Calculations on CdIn2SnAs4 (I-42m) with PET-OMAD-S (machine-learned potential) yield a C44 of 34.56 GPa, a VRH Poisson's ratio of 0.294, a polycrystalline P-wave velocity of 3.968 km s⁻¹, a transverse wave speed cT in a polycrystalline solid of 2.143 km s⁻¹ and a Debye characteristic temperature from elastic data of 234.0 K. Calculations on PdNiIn3 (P3m1) with LDA yield a volume of 17.8 Å3/atom. With SevenNet-0 (machine-learned potential), we obtain for SrYNO (P4/mmm) (remark: without LO-TO splitting) a maximum zone-center phonon frequency (no LO-TO splitting) of 359 cm-1. Calculations on palladium monogermanide (PdGe) (P213) with LDA yield an electronic DOS in a window of about ±0.2 eV centered on the Fermi energy of 0.317 states/eV per atom. Calculations on TeAsI (P63mc) with HSE06+D3 yield a volume of 31.6 Å3/atom. Calculations on calcium cyanamide (CaCN2) (R-3m) with RPA@r2SCAN yield a formation energy per atom of -0.91 eV per atom. Experiment gives it a formation enthalpy of -83.8 kcal/mol (298 K). With MS2, we obtain for Hf2N2S (P-3m1) (at 8 GPa) a calculated Eg^dir of 2.170 eV. Calculations on GaAlNP (R3m) with MACE-MPA-0 (machine-learned potential) yield a volume of 15.9 Å3/atom.